Relaxed structures from a DFT study of atomic Cl adsorbed on Si-terminated C54-TiSi2(111) precovered with 4.4 CH3CH(CH3)O per nm²

They can include metastable forms and reference structures, such as a clean host or a free molecule. Learned potentials proposed many of the starting structures, and made any amorphous part.

A slab (C18ClH42O6Si48Ti24), relaxed in rev-vdW-DF2 with the first 30 atoms held:
139
Lattice="11.8869 0 0 -3.2621 11.4608 0 0 0 25" pbc="T T F"
Si 0.07 2.651 6
Si 6.014 2.651 6
Si 2.945 6.471 6
Si 8.889 6.471 6
Si -0.123 10.292 6
Si 5.82 10.292 6
Si 3.042 1.896 6.934
Si 8.986 1.896 6.934
Si -0.026 5.716 6.934
Si 5.917 5.716 6.934
Si 2.849 9.536 6.934
Si 8.792 9.536 6.934
Ti 5.072 0.384 7.256
Ti 11.016 0.384 7.256
Ti 2.004 4.204 7.256
Ti 7.947 4.204 7.256
Ti -1.065 8.024 7.256
Ti 4.879 8.024 7.256
Ti -0.968 3.448 8.19
Ti 4.975 3.448 8.19
Ti 1.907 7.269 8.19
Ti 7.85 7.269 8.19
Ti -1.162 11.089 8.19
Ti 4.782 11.089 8.19
Si 1.062 1.936 8.512
Si 7.005 1.936 8.512
Si 3.937 5.757 8.512
Si 9.88 5.757 8.512
Si 0.868 9.577 8.512
Si 6.812 9.577 8.512
Si 3.983 1.203 9.441
Si 6.877 5.025 9.438
Si 3.794 8.848 9.439
Si 9.93 1.192 9.464
Si 0.941 5.042 9.451
Si -2.12 8.849 9.467
Si 2.927 3.461 9.684
Si 8.869 3.45 9.728
Si -0.131 7.272 9.716
Si 5.776 7.28 9.727
Si 2.73 11.105 9.742
Si 8.684 11.075 9.72
Si -0.074 2.722 10.508
Si 8.764 6.542 10.533
Si 5.897 2.671 10.571
Si 5.68 10.328 10.574
Si 2.874 6.517 10.71
Si -0.218 10.375 10.667
Ti 4.897 4.956 11.035
Ti 1.959 1.215 11.051
Ti -1.092 5.026 11.147
Ti 1.797 8.816 11.058
Ti 7.937 1.173 11.182
Ti 7.737 8.842 11.177
Ti 10.937 0.413 11.87
Ti 1.948 4.239 11.854
Ti 7.829 4.213 11.899
Ti -1.124 8.082 11.89
Ti 4.899 0.333 11.999
Ti 4.729 7.982 11.996
Si 6.834 6.525 12.141
Si 3.996 2.736 12.22
Si 9.811 2.715 12.222
Si 0.868 6.531 12.201
Si 3.764 10.325 12.245
Si -2.191 10.374 12.205
Si 0.263 2.621 12.837
Si 9.099 6.41 13.012
Si 6.276 2.42 13.109
Si 6.057 10.185 13.09
Si 0.249 9.456 13.538
Si 2.907 5.609 13.675
O 4.008 6.917 13.777
O 0.733 11.122 13.75
H 1.679 1 14.441
H 8.464 3.833 14.541
H 5.672 7.874 14.465
H 4.056 1.492 14.641
O 6.411 2.142 14.773
H 5.966 5.386 14.775
O 6.183 10.23 14.775
H 8.321 1.344 14.915
C 4.886 7.264 14.943
H 8.251 10.106 14.922
C 3.724 0.494 14.959
H 10.869 1.071 14.984
H 2.187 3.312 15.037
O 0.655 8.951 15.067
H 0.052 4.647 15.203
Cl 9.004 6.485 15.184
C 2.244 0.522 15.253
O 2.636 5.322 15.287
H -0.353 7.165 15.42
H 3.477 8.843 15.409
H -1.418 10.974 15.405
C 7.677 2.045 15.478
C 8.326 3.409 15.55
C 7.392 10.435 15.541
C 5.538 6.039 15.551
C 2.066 4.094 15.81
H -1.941 9.05 15.824
H 2.306 11.227 15.797
C 10.812 0.445 15.89
C 4.123 8.119 15.928
H 9.323 3.359 16.016
C -0.019 8.053 15.983
C 4.57 0.062 16.139
H 7.702 4.106 16.127
C 0.58 4.267 16.091
H 2.08 1.09 16.18
H 4.831 5.466 16.159
H 6.371 6.371 16.189
H 0.139 3.292 16.354
H -0.158 0.599 16.477
H 9.959 0.779 16.494
H 4.835 8.682 16.542
H 3.511 7.493 16.582
H 7.259 8.516 16.561
C -1.228 8.741 16.598
H 1.722 6.971 16.684
H 0.864 10.691 16.691
H 4.679 0.925 16.811
H 3.905 3.478 16.797
C 7.314 9.586 16.801
H 7.196 0.436 16.892
C 7.436 1.506 16.884
H 0.409 4.959 16.927
C 2.862 3.716 17.052
C 0.95 7.637 17.075
H -0.92 9.615 17.192
H -1.752 8.039 17.261
H 6.614 2.064 17.358
H 8.206 9.749 17.422
H 6.432 9.875 17.393
H 8.335 1.66 17.498
H 2.415 2.839 17.543
H 1.423 8.521 17.53
H 2.856 4.548 17.773
H 0.399 7.101 17.863
